DFT results

Crystal	System	Theory	Remark	Result
OH-terminated amorphous SiO2 (4.1 OH nm⁻²)	reaction O-H* + GeH4 → O-GeH3* + H2, 1.45 nm² supercell	optB88-vdW//r²SCAN+rVV10	r2SCAN+rVV10 missed its lab check on barriers; one patch of a glass that a learned potential made; the adsorbed and transition states count from slightly different forms of the surface; the slab has a lower form	activation barrier from the adsorbed state 1.61 eV
clean (001) surface of silicon with 2×1 periodicity	reaction Si2H6(g) → Si2H5* + H* (dissociative adsorption) at the two atoms of one dimer (bare Si and bare Si), 2.36 nm² surface cell	rev-vdW-DF2//r²SCAN+rVV10	r2SCAN+rVV10 missed its lab check on barriers	activation energy from the adsorbed state 0.26 eV; saddle-point energy relative to the separated reactants -0.35 eV; reverse reaction barrier 1.96 eV; max(E_j − E_i) over all states i and later states j of the reaction path 0.26 eV